Simulation summary

As measured, PbSeO3 (P21/m) has a band gap of 3.17 eV. Within HSE, monoclinic PbSeO$_{3}$ [#11] is found to have a calculated electronic band gap of 4.0 eV.

Within HSE, rhombohedral Ba$_{4}$Ag$_{3}$F$_{11}$ [#160] is found to have a calculated electronic band gap of 2.0 eV.

tetragonal PtPb$_{2}$ [#140] was studied in r2SCAN+rVV10, where its calculated electronic band gap equals 0.0 eV.

cubic Li$_{3}$NbSe$_{4}$ [#215] was studied in HSE, where its calculated electronic band gap equals 3.1 eV.

BaBr2·2H2O [I4mm] was studied in DD-r2SCANH with spin-orbit coupling, where its calculated electronic band gap equals 7.5 eV.

Within HSE, orthorhombic NaInGeO$_{4}$ [#62] is found to have a calculated electronic band gap of 4.1 eV.

Within r²SCAN, trigonal Ru$_{2}$PtSiP [#156] is found to have a calculated electronic band gap of 0.0 eV.

Within HSE, rhombohedral RhF$_{3}$ [#167] is found to have a calculated electronic band gap of 3.2 eV.